Computed values

| Compound | Symmetry | System | Functional | Remark | Result |
|---|---|---|---|---|---|
| dicalcium cuprate | Immm | - | PBEsol | - | density of states within about 0.2 eV of the Fermi level 0.116 states/eV per atom |
| HgZnS2 | P3m1 | P substituting for S (site 1 of 6), 1 in 18 | PET-OMat-S (machine-learned potential) | - | substitution energy 1.4 eV |
| Bi2OSe2 | - | neutral Se vacancy (4-fold site) in a sheet, 20-atom cell, from the pure elements | r2SCAN | doubtful: it includes the strain energy of another functional's geometry | defect formation energy 1.1 eV |
| Ni8Al4BiSb3 | Cm | - | PET-OMat-S (machine-learned potential) | - | shear modulus (Hill average) 40.57 GPa; Young's modulus (Hill average) 109.0 GPa; highest zone-centre vibration of the computed cell 317.9 cm⁻¹; energy of mixing from Ni2AlBi and Ni2AlSb in the Pmn21 structure 10.09 meV/atom |